Simulation summary

Within TASK, interstitial O near the interface of amorphous HfO2 on amorphous InGa3Zn2O8 (6.3 Å into the amorphous InGa3Zn2O8 from interface 1, bonded to 1 Ga + 1 O at charge +1, bonded to 1 Ga + 1 In + 2 Zn at charge -2) (remark: one site in one model; a metastable level in HSE06; the glass itself may hold the carrier; includes a wider rearrangement of the stack; the defect moves or rebonds away from this site; not converged with the cell's size; its depth differs with its charge; the same calculation in HSE06 missed its lab check) is found to have a transition level above valence band of amorphous InGa3Zn2O8 (-1/-2) of 0.56 eV. the C54 TiSi2 (131) twin boundary with Co substituting for Ti (solute loading 1.37 atoms nm⁻², a the shortest axis, c the longest) was studied in DFT (r2SCAN), where its shortest Co-Si distance equals 2.35 Å, its Bader charge of the Co solute equals -0.38 e and its expansion normal to the boundary, relative to the clean one equals 0.01 Å. Within TASK, a Si vacancy with added 2 H near the interface of HfO2 on Si(001) (3.1 Å into the Si from interface 1, the upper (001) face of Si against HfO2) (remark: one site in one model; shallow levels aren't counted) is found to have a stable charge with the Fermi level at the VBM of Si of 0.00 e and a stable charge with the Fermi level at the CBM of Si of -1 e. The reaction O-Co(EtCp)* + H2O → O-Co(OH)* + EtCpH (co-reactant's ligand exchange; following O-H* + Co(EtCp)2 → O-Co(EtCp)* + EtCpH; the grafted Co is bonded to one O and one OH of the surface) on alpha-cristobalite SiO2 (101) surface, single silanol coverage 4.9 /nm² (1.63 nm² surface cell) was studied in ωB97M-V//r2SCAN+rVV10 (remark: r2SCAN+rVV10 missed its lab check on barriers; a spin crossing wasn't calculated; its electronic state is in doubt), where its activation barrier (from the adsorbed state) equals 0.89 eV and its overall barrier (largest rise from any state to a later one, desorption included) equals 1.25 eV. C_i migration in Hf (space group P6_3/mmc) was studied in RPBE on rescaled r2SCAN geometries (remark: the same calculation in r2SCAN missed its lab check on diffusivities), where its migration barrier for diffusion in three dimensions (without zero-point energy) equals 2.73 eV and its migration barrier for diffusion in three dimensions (with zero-point energy from r2SCAN) equals 2.70 eV. Within DFT (r2SCAN), a Ga atom (bonded to 4 O; to 5 O without the defect; 2.16 Å from the defect) at an O vacancy with two H 4.0 and 5.8 Å away (charge +2; as one H on metal and a hydroxyl; the missing O was bonded to 3 Ga; the metals nearest to the vacant site are Ga at 2.1 Å, Ga at 2.2 Å, Ga at 2.6 Å, Ga at 2.8 Å and Ga at 3.0 Å) in amorphous In-Ga-O with In:Ga = 1:5 (remark: not checked against measurements; a learned potential made the glass; includes a lasting rearrangement of the glass; without the cell's charged background, about 0.2 eV higher per unit of positive charge; with the core hole its sign may differ) is found to have an initial-state Ga 1s binding-energy shift (relative to its element's mean in the defect-free film) of 0.51 eV and an initial-state Ga 1s binding-energy shift (relative to the same atom without the defect) of 0.10 eV. Within hybrid DFT (HSE06), C on O's site next to Y on Zr's site in HfZrO4 (space group Pc) (an ordered alloy, in its lowest form at each charge) (remark: the supercell may bias an open shell's anisotropy; its two charges lie on unlike sites or axes; not checked against measurements) is found to have a transition level above the valence band top at a hydrostatic volume change of -1.5% (+2/+1) of 2.945 eV, a transition level above the valence band top at a hydrostatic volume change of +1.5% (+2/+1) of 3.057 eV, a transition level above the valence band top at -2% biaxial strain in the (001) plane (+2/+1) of 2.993 eV, a transition level above the valence band top at +2% biaxial strain in the (001) plane (+2/+1) of 3.022 eV, a transition level above the valence band top at -1% strain under uniaxial stress along [100] (+2/+1) of 2.938 eV and a transition level above the valence band top at +1% strain under uniaxial stress along [100] (+2/+1) of 3.062 eV. The reaction Sn* + 4 F* + CH3SH(g) → Sn vacancy + SnF3(SCH3)(g) + HF(g) at a top Sn atom (originally bonded to 6 F) on (001) facet of SnF4 (1.65 nm² surface cell) was studied in rev-vdW-DF2//r2SCAN+rVV10 (remark: r2SCAN+rVV10 missed its lab check on which materials etch), where its overall reaction energy per atom removed equals 2.88 eV. the V_O+H complex in a-InNbO with In:Nb = 5:1 (site-averaged) was studied in DD-PBE0 + transition-state theory with r2SCAN prefactors (remark: a learned potential made the glass; not checked against measurements), where its log10 of the lowest-barrier hop's rate per second (charge +1, from H on metal to a hydroxyl, at 100 °C) equals -2.8, its log10 of the lowest-barrier hop's rate per second (charge +1, from H on metal to a hydroxyl, at 250 °C) equals 1.8 and its log10 of the lowest-barrier hop's rate per second (charge +1, from H on metal to a hydroxyl, at 400 °C) equals 4.4. Within HSE06 + one-dimensional multiphonon theory, a pair made of Ga substituting for Si and a Si-site vacancy (GaSi–VSi) in 4H-CSi (h-site Si next to h-site Si, N↑ − N↓ equivalent to 2 μB with defect charge -1 and 3 μB with defect charge -2) (remark: the same atoms are lower as another defect; the spin is unsure; may be a broken-symmetry spin state; the pair isn't bound at some charges; other routes probably dominate; such values missed their lab check badly, and real capture can be far faster) is found to have a direct multiphonon capture cross-section at 300 K (hole capture at charge -2) of 3.4e-23 cm², a direct multiphonon capture cross-section at 150 K (hole capture at charge -2) of 3.3e-23 cm², a direct multiphonon capture cross-section at 450 K (hole capture at charge -2) of 7.1e-23 cm², a direct multiphonon capture coefficient at 300 K (hole capture at charge -2) of 3.1e-16 cm³/s and an activation energy of the capture cross-section near 300 K (hole capture at charge -2) of 0.03 eV. Within RPBE + harmonic transition-state theory on rescaled r2SCAN geometries and vibrations, C migration by the interstitial mechanism in Re (space group P63/mmc) (in the fastest direction, within the (001) plane, under 1 bar each of CH4 and H2, as if the solution stayed dilute and no compound formed) (remark: the same calculation in r2SCAN missed its lab check on diffusivities) is found to have a log10 of the permeability in atoms/(m s) (100 °C) of -21.0 and a log10 of the permeability in atoms/(m s) (400 °C) of 0.9. solid Cu(tmeda)(C6F12O3) (C6F12O3 has SMILES [O-]C(OC([O-])(C(F)(F)F)C(F)(F)F)(C(F)(F)F)C(F)(F)F) (molecular crystal, space group P1, 2 formula units per primitive cell) was studied in r2SCAN-D4//rev-vdW-DF2 (remark: the same calculation in rev-vdW-DF2 missed its lab check on differences between like compounds), where its static sublimation energy (no vibrations) equals 140.6 kJ/mol, its sublimation enthalpy at 298 K (estimated as the static energy minus 2RT) equals 135.7 kJ/mol and its D4 dispersion part of the static sublimation energy equals 62.0 kJ/mol. A pair made of Ta substituting for Mo and the H interstitial (Ta_Mo–H_i) in molybdenite (MoS2) (space group P6_3/mmc) (2H polytype, experimental lattice, charge 0, C2v symmetry) was studied in DFT (PBEsol), where its mean distance from H to 2 Mo neighbours (for the defect's H) equals 1.832 Å. P substituting for O (PO) in alpha-Al2O3 (zero net charge, N↑ − N↓ = 1) was studied in PBEsol (partly with r2SCAN force constants) + T-matrix (remark: not checked against measurements; leaves out scattering by the defect's spin or reorientation), where its lowest resonant phonon-scattering frequency (sharp or broad, from the scattering phase shifts) equals 4.6 THz. Within DFT (r2SCAN), a Zn atom (bonded to 4 O; 3.43 Å from the defect) at an O vacancy (charge +2; the missing O was bonded to 1 In, 1 Ga and 2 Zn; nearest metals Zn at 2.2 Å, Ga at 2.3 Å, Zn at 2.4 Å, In at 2.6 Å and Zn at 3.4 Å) in amorphous In-Ga-Zn oxide (In:Ga:Zn = 2:1:3) (remark: such values missed their lab check; a learned potential made the glass; the sign means little, as η is near 1) is found to have a quadrupole coupling C_Q of ⁶⁷Zn of 18.4 MHz and a field-gradient asymmetry η of 0.94. Within rev-vdW-DF2, the band of the antisymmetric N-H stretch of NH2 bonded to Hf (3 modes per cell) at the reacting site after the step N-HfCl(NH2)2* + NH3 → N-Hf(NH2)3* + HCl (earlier: HfCl4 binds at N-H and loses Cl as HCl, then NH3 replaces the grafted group's Cl with NH2, releasing HCl (twice)) on β-Si3N4(0001) with 6.0 NH2 and 6.0 NH per nm² (1.5 nm² cell) (remark: such values missed their lab check in r2SCAN+rVV10; the product may have lower forms) is found to have a harmonic wavenumber (intensity-weighted mean) of 3460 cm-1. An ordered monolayer of the thiol C4H10S (R-SH → RS* + H*, R = butyl, H* on a surface anion) on bare tetragonal SrTiO3(001), SrO-ended (surface density 4.95 molecules per nm², 3 in each cell) was studied in rev-vdW-DF2 (remark: this kind of calculation missed its lab check; such changes were mostly too negative; protons moved, so the layer isn't quite the equation's product), where its change in work function on coating (the step in the vacuum level, with no band bending) equals 1.92 eV. Within LAK on r2SCAN geometries, a Ga atom (bonded to 4 O; 3.28 Å from the defect) at interstitial H (charge -1; as a hydroxyl; nearest metals In at 2.6 Å, In at 2.7 Å, In at 2.8 Å, Zn at 3.2 Å and In at 3.2 Å) in amorphous InGaZnO_x (In/Ga/Zn molar ratio 4/1/1) (remark: such values missed their lab check; a learned potential made the glass; it may ionize in a larger cell; metals trap two of the electrons, and in HSE06 such forms are almost never as stable as charge +1) is found to have a quadrupole coupling C_Q of ⁷¹Ga of -14.5 MHz. Random substitution of ruthenium by magnesium in AlRu (space group Pm-3m) (6.1 defects per 100 lattice sites, i.e. 12% of the Ru sublattice) was studied in LDA on PBEsol geometries, where its density of states at the Fermi level equals 0.60 states/(eV atom). the second transition state in the aqueous cleavage of the Sn-N bond of SnF3-NHSn(OH)3 (a cluster model of the oxidised surface of a nitride of Sn) by H2O2 (keeping its O-O bond) (3 further explicit waters, etchant at 1 mol/L, a path on which the metal first binds the new group; at this point: H transfer) was studied in ωB97M-V/SMD//B3LYP-D4, where its Sn-N Wiberg bond order (bond to the leaving group) equals 0.43, its intrinsic atomic orbital charge on the central Sn equals 2.04 e and its intrinsic atomic orbital charge on the leaving N equals -0.95 e. Within hybrid DFT (HSE06), a pair made of C substituting for B and C substituting for B (CB–CB) in h-BN (at the measured lattice, charge +1, spin 1/2, about C2v symmetry, nucleus: B with 3 N at 1.43 to 1.47 Å, 2.51 Å from the atom with the most spin, mean of 2 alike) (remark: in a test radical the isotropic part was over 25% off the all-electron value) is found to have a principal ¹¹B hyperfine value (smallest in size) of -0.54 MHz, a principal ¹¹B hyperfine value (middle in size) of 0.82 MHz, a principal ¹¹B hyperfine value (largest in size) of -2.62 MHz and a core-polarization part of the isotropic ¹¹B hyperfine coupling of -1.55 MHz. Within DFT (r2SCAN), a Ga atom (bonded to 4 O; 3.82 Å from the defect) at interstitial H (charge -1; as H on metal; nearest metals In at 1.9 Å, In at 2.0 Å, In at 2.3 Å, Ga at 3.2 Å and In at 3.3 Å) in amorphous In-Ga oxide (In:Ga = 2:1) (remark: such values missed their lab check; a learned potential made the glass; usually not the lowest form at this charge) is found to have a quadrupole coupling C_Q of ⁷¹Ga of 12.6 MHz and a field-gradient asymmetry η of 0.69. Within DD-r2SCAN, Fe substituting for Ga (FeGa) in CuAu-type In0.5Ga0.5As (net spin moment: 5 μB for charge 0, 4 μB for charge -1) (remark: such values missed their lab check) is found to have a relaxation energy (charge 0, from the geometry of charge -1) of 0.08 eV, a Huang Rhys factor (charge 0, from the geometry of charge -1) of 4.3, an effective phonon energy (charge 0, along the 0/-1 configuration coordinate) of 18 meV, a relaxation energy (charge -1, from the geometry of charge 0) of 0.08 eV, a Huang Rhys factor (charge -1, from the geometry of charge 0) of 4.2 and an effective phonon energy (charge -1, along the 0/-1 configuration coordinate) of 18 meV. SiH3Cl adsorbate on RhSi(011) in the MnP structure type (axis setting b < a < c), Si-terminated and precovered with 15.2 F atoms per nm² (surface cell area 1.58 nm²) was studied in RPBE//rev-vdW-DF2 (remark: the same calculation in rev-vdW-DF2 missed its lab check on clean surfaces; the surface itself rearranges; the layer rearranges into a lower form than its reference; an adsorbed state may be short-lived; the layer has a lower arrangement that the search missed; may include a further rebuilding of the surface; the layer is metastable; the clean surface was searched harder than the layer; it binds differently on the clean surface), where its change in adsorption energy from the clean surface (positive if weaker) equals 0.04 eV. An O atom (bonded to 1 Ga and 3 Zn; 3.49 Å from the defect) at an O vacancy holding one H (charge -1; as H on metal; the missing O was bonded to 1 Ga and 3 Zn; nearest metals Zn at 1.6 Å, Zn at 2.2 Å, Zn at 2.2 Å, Ga at 2.3 Å and Zn at 3.3 Å) in amorphous Ga-Zn-O with Ga:Zn = 1:5 was studied in DFT (r2SCAN) (remark: not checked against measurements; a learned potential made the glass; it may ionize in a larger cell; metals trap two of the electrons, and in HSE06 such forms are almost never as stable as charge +1; without the cell's charged background, about 0.2 eV higher per unit of positive charge; with the core hole its sign may differ), where its initial-state O 1s binding-energy shift (relative to its element's mean in the defect-free film) equals 0.46 eV and its initial-state O 1s binding-energy shift (relative to the same atom without the defect) equals -0.02 eV. The recoil ejection of MoBr from the surface of (110) surface of molybdenum, initially bare, with 7.2 bromine atoms added per square nanometer (outward-normal kick to the whole MoBr group incl. shared ligands, 10 Mo-Mo, 1 Mo-Br and 2 Br-Mo bonds to the surface, Mo 2.07 Å below the highest atom, 0.84 nm² cell, 0 K, single trajectory at 11.04 eV recoil) was studied in r2SCAN molecular dynamics, where its gain in potential energy (at 15.76 fs) equals 1.16 eV, its gain in potential energy (at 32.77 fs) equals 3.22 eV, its gain in potential energy (at 51.35 fs) equals 3.95 eV, its gain in potential energy (at 71.94 fs) equals 4.68 eV, its gain in potential energy (at 99 fs) equals 5.92 eV and its gain in potential energy (at 128.31 fs) equals 6.90 eV. Within RPBE//r2SCAN+rVV10, the etch step *RuO2Cl + *Cl → RuO2Cl2(g) (the Ru is an adatom, and takes Cl from the terrace) on Ru(10-10) with 6.5×10¹⁴ cm⁻² Cl adsorbed on the terrace (0.92 nm² surface cell) (remark: not checked against measurements; a higher saddle may lie on the way; its electronic state is in doubt; r2SCAN+rVV10's magnetism here may be an artefact; the saddle may be that of another motion) is found to have an activation barrier of 0.96 eV and an overall barrier (largest rise from any state to a later one, desorption included) of 2.95 eV. Within r2SCAN+rVV10, 1H-MoTe2 monolayer, free-standing, with one top-side Te point vacancy and one V atom (remark: this method missed its lab check; the top is a crossing of two electronic states) is found to have an energy relative to the free atom (at the transition state for passing through) of -1.94 eV, an energy relative to bulk V (at the transition state for passing through) of 2.97 eV and an energy relative to an adatom on the pristine sheet (at the transition state for passing through) of -0.09 eV. Within DFT (PBEsol), the band of the antisymmetric Al-N stretch of NH bonded to three Al (one mode per cell) at the reacting site before the step N-H* + MoO2Cl2 → N-MoO2Cl* + HCl on AlN(10-10), with one NH2 on each top Al and one H on each top N (0.9 nm² cell) is found to have a mean length of the stretching bonds of 1.900 Å. the reaction H2* → 2 H* on Al-terminated γ-TiAl(110) precovered with 13.9 N per nm² (surface cell area 1.37 nm²) was studied in optB88-vdW//rev-vdW-DF2 (remark: the same calculation in rev-vdW-DF2 missed its lab check on clean surfaces' barriers; the surface itself rearranges; the layer rearranges into a lower form than its reference; an adsorbed state may be short-lived; the layer has a lower arrangement that the search missed; counts from the reactant's rearranged layer; the top may be too high, as its layer is in a higher form than the reactant's; may include a further rebuilding of the surface; a lower path may have been missed), where its activation barrier from the adsorbed reactant equals 0.55 eV. antipolar Pbca-HfO2 with 12.5% of the host cations replaced by scandium and 3.12% of the oxygen sites left vacant to compensate (ε_xx = ε_yy = +2% referred to the polar phase's (001) plane, this phase's own lowest-energy orientation, one SQS realization, Hf28Sc4O62) was studied in DFT (PBEsol) (remark: not checked against measurements), where its shortest edge of the pseudocubic cell equals 4.931 Å, its middle edge of the pseudocubic cell equals 5.128 Å and its longest edge of the pseudocubic cell equals 5.306 Å. Within G0W0@ωB97X-D3(BJ)//ωB97X-D3(BJ), gaseous CHF2CF2CH2F (name: 1,1,2,2,3-pentafluoropropane) (remark: not checked against measurements) is found to have a binding energy of occupied level 17 (counted from the highest, with levels of like energy grouped) of 40.0 eV.